Computed values

H_i near the SiO2/4H-SiC interface, polar (0001) and (000-1) faces, 4.6 Å into the 4H-SiC from interface 1, the Si face, (0001), of 4H-SiC against SiO2, bonded to 1 C + 1 Si at charge +1, bonded to 3 Si at charge -1, Fermi level at the VBM of 4H-SiC, against H2 molecules; r2SCAN (remark: one site in one model; its depth differs with its charge; not checked against measurements); E_f (q = -1) 3.67 eV
non-crystalline Ga-Zn oxide of metal composition Ga:Zn = 5:1, O atom (bonded to 2 Ga and 1 Zn; 2.77 Å from the defect) at an O vacancy holding one H (charge -1; as H on metal; the missing O was bonded to 3 Ga; nearest metals Ga at 1.3 Å, Ga at 2.0 Å, Ga at 2.4 Å, Ga at 3.0 Å and Ga at 3.5 Å); r2SCAN (remark: such values missed their lab check; a learned potential made the glass; metals trap two of the electrons, and in HSE06 such forms are almost never as stable as charge +1); C_Q(¹⁷O) -4.88 MHz; electric field gradient asymmetry parameter 0.81
isolated neutral Al–Ge diatomic system, lowest state found, impact parameter b = 0, vs. Ecm; scalar-relativistic CCSD(T) (remark: not checked against measurements); classical turning point at 1 eV 1.806 Å; classical turning point at 3 eV 1.690 Å; classical turning point at 10 eV 1.470 Å; classical turning point at 30 eV 1.200 Å; classical turning point at 100 eV 0.905 Å; classical turning point at 300 eV 0.688 Å
the gas-phase reaction Hdmap → CH3N(CH2)CH3 + CH3CHOH, Hdmap: 1-dimethylamino-2-propanol; a collision-limit estimate on CCSD(T)//PBE0-D3(BJ) with Lindemann falloff (remark: not checked against measurements); log10 of the upper-bound first-order rate constant (s⁻¹) at 300 °C under 100 Pa of N2 -9.8
Zr2Al intermetallic in I4/mcm; PBEsol + Boltzmann transport (remark: the same calculation in r2SCAN missed its lab check; the mean free path is too short for Boltzmann transport to be reliable); EMFP at 295 K, ∥ a (ρλ product / phonon-limited resistivity) 2.38 nm; electron mean free path λ along c at 295 K, from the ρλ product and the phonon-limited resistivity 2.53 nm; current-weighted electron mean free path along the a axis at 295 K 2.65 nm; current-weighted electron MFP along c at 295 K 2.97 nm
In-substituted wurtzite Al0.75Sc0.25N (16.7% cation-site substitution), fully relaxed Al28Sc12In8N48 supercell, one special quasi-random structure; r2SCAN+rVV10; theoretical density 4.155 g/cc; effective polar phonon frequency (⊥ c) 586 cm-1; effective polar phonon frequency along c 501 cm-1
amorphous Al2O3 with a surface OH density of 7.2 nm⁻², C atom (bonded to 3 H and Si; one of 3 alike) of intact adsorbed SiMe3(OMe), surface concentration Γ = 0.90 nm⁻²; r2SCAN on r2SCAN+rVV10 geometries (remark: one small patch, and a learned potential made the glass; the surface is metastable, as it has a lower form); ground-state partial charge on C from Bader analysis -0.73 e; C Bader charge (core-hole state, incl. hole charge) -1.42 e; change in adsorbate Bader electron population from the ground state to the core-hole state (overestimates electron transfer) 0.07; peak-to-peak variation of the initial-state carbon 1s shift among like atoms 0.31 eV
aqueous conversion of [Cu(C2H3N3)2(H2O)3]²⁺ (square pyramidal, doublet, ligand bound by 2 ring N, protonated at ring N ×2) to [Cu(C2H3N3)2(H2O)4]²⁺ (octahedral, doublet, ligand bound by 2 ring N, protonated at ring N ×2), balanced by liquid water; ligand, in any protonation state: 1,2,4-triazole; ωB97M-V/SMD//B3LYP-D4 with no outer waters (remark: not checked against measurements); standard free energy change ΔG° at 25 °C 7.9 kJ mol⁻¹
copper dialuminide in I4/mcm, interstitial Cl diffusion, at the highest saddle for diffusion along [001], Cl next to 2 Al, host Al displaced off the lattice sites; r2SCAN (remark: rough, from a coarse k-mesh); V_rel 27.9 Å3
non-crystalline Ga-Zn oxide of metal composition Ga:Zn = 1:1, O vacancy (charge +1); LAK on r2SCAN geometries (remark: not checked against measurements; a learned potential made the glass; such forms are almost never the stable ones; some sites may ionize in a larger cell; some sites aren't minima in HSE06); average overall EPR linewidth (standard deviation) from In, Ga and H hyperfine interactions for 36 sites 67.4 mT; rms width of the whole ESR spectrum from In, Ga and H hyperfine splittings (smallest of 36 sites) 2.1 mT; standard deviation σ of the entire electron paramagnetic resonance spectrum due to indium, gallium and hydrogen hyperfine splittings, largest of 36 sites 175.2 mT; 1σ dispersion across 36 sites of the root-mean-square width of the complete electron paramagnetic resonance spectrum from In, Ga and H hyperfine couplings 45.1 mT
clean (100) surface of silicon with p(2×2) ordering of buckled dimers, Si atom (in H8NSi3; bonded to 3 H and N; Si-N 1.75 Å) of reacted trisilylamine (split into H8NSi3 (on Si) and H (on Si)), surface concentration Γ = 0.85 nm⁻²; r2SCAN ΔSCF on r2SCAN+rVV10 geometries (remark: its lab check passed, but had no case like this; other products may be lower); Si 2p3/2 binding energy (referenced to the vacuum level of the adsorbate-free surface, calibrated to one measured line) 106.67 eV; Si 2p3/2 CLS relative to the substrate component 2.42 eV; Si 2p3/2 BE shift from the substrate line (initial-state part only) 0.52 eV; final-state contribution to the Si 2p3/2 core-level shift relative to the substrate peak 1.90 eV
HfZrO4 in Pc, Ga on Hf's site, polar orthorhombic phase, Hf and Zr in alternate (001) planes, charge -2, spin 1/2, about C1 symmetry, nucleus: O with 1 Ga at 1.99 Å and 2 Zr at 2.01 to 2.13 Å, 1.99 Å from the atom with the most spin; PBEsol on HSE06 geometries (remark: this charge is never the stable one); isotropic ¹⁷O hyperfine constant A_iso -32.1 MHz; ¹⁷O axial hyperfine parameter b with A∥ = a + 2b -4.63 MHz; nuclear quadrupole coupling constant of ¹⁷O -2.56 MHz; site spin magnetisation (Voronoi-cell integration) 0.036 electrons